Within DFT (r2SCAN), PbGeH₈ (space group Amm2, no. 38) is found to have a N(E) within ~0.2 eV of EF of 0.174 states/eV per atom.
Within r2SCAN+D3(BJ)-ATM, cinnabar-type mercury monoxide (uniaxial strain ε = +0.75% along [1-100]) is found to have a static dielectric constant of 10.2. In the lab, unstrained HgO (Pnma) shows a static permittivity of 12.6 (298 K, red form, at 100 kHz).
Within DFT (PBE), A-type dipraseodymium trioxide (space group P-3m1, no. 164) (-4.5% uniaxial deformation along [1-100], cell otherwise fixed) is found to have a N(E) within ~0.2 eV of EF of 1.777 states/eV per atom, a spin polarisation of the electronic states near the Fermi level of 100 %, a largest local spin magnetic moment μ_spin of 1.818 μB, a ΔE vs. the undeformed cell of 21.64 meV atom⁻¹ and an applied uniaxial stress (σ > 0 for tension) of -10.55 GPa.
HfWO₄ (space group Pmmm, no. 47) was studied in LAK (remark: doubtful: it includes the strain energy of another functional's geometry), where its enthalpy of formation equals -2.84 eV/atom.
Within DFT (r2SCAN), ZrSiC₂ (space group R3m, no. 160) (remark: without LO-TO splitting) is found to have a maximum zone-center phonon frequency (no LO-TO splitting) of 777 cm^-1.
CaZn2 (space group Imma) (at 3 GPa) was studied in DFT-LDA, where its N(E) within ~0.2 eV of EF equals 0.479 states/eV per atom.
Within PET-MAD-S 1.6+D3(BJ) (machine-learned potential), rubidium hexaiodoplatinate(IV) (space group Fm-3m, no. 225) (ε_biax = -3% in the (001) plane) (remark: without LO-TO splitting) is found to have a maximum zone-center phonon frequency (no LO-TO splitting) of 190 cm^-1.
sodium orthothiostannate (space group P-42₁c, no. 114) (uniaxial strain ε = +1% along [110]) was studied in DFT (PBE), where its mh* (harmonic average over directions) equals 1.086 m_0, its ΔE vs. the undeformed cell equals 0.122 meV atom⁻¹ and its applied uniaxial stress (σ > 0 for tension) equals 0.274 GPa.
Within MACE-MPA-0 (machine-learned potential), AlInO₃ (space group R3c, no. 161) (uniaxial strain ε = -3% along [11-20]) (remark: without LO-TO splitting) is found to have a maximum zone-center phonon frequency (no LO-TO splitting) of 667 cm^-1.
Zn₄SnSiO₈ (space group I-4, no. 82) (-1.5% biaxial strain in (110), no Poisson relaxation) was studied in DFT (PBEsol), where its lowest zone-center optical phonon frequency (negative if imaginary) equals 71.38 cm^-1.
Within HSE06@PBE, lithium nitrate (space group R3m, no. 160) is found to have a theoretical minimum direct energy gap of 4.608 eV.
MgHg4O5 (space group R3m) was studied in DFT-LDA, where its lowest zone-center optical phonon frequency (negative if imaginary) equals -34.95 cm^-1.
Within PBE0, zinc-blende ZnSe (space group F-43m) is found to have a theoretical minimum direct energy gap of 2.977 eV. Experiment gives it a band gap of 2.58 eV (298 K, direct).
BaGa₂ZrO₆ (space group P4/mmm, no. 123) (in the unit cell of BaAl₂ZrO₆) was studied in DFT (r2SCAN), where its mh* (harmonic average over directions) equals 1.091 m_0.
Fe₃CoS₂Se₂ (space group Pm, no. 6) (uniaxial strain ε = -2% along [100]) was studied in DFT (PBEsol), where its N(E) within ~0.2 eV of EF equals 0.761 states/eV per atom, its ΔE vs. the undeformed cell equals 3.774 meV atom⁻¹ and its applied uniaxial stress (σ > 0 for tension) equals -4.618 GPa.
A sheet of HfTiS₄ (+1% in-plane biaxial strain) was studied in hybrid DFT (HSE06), where its theoretical band-gap energy equals 1.37 eV.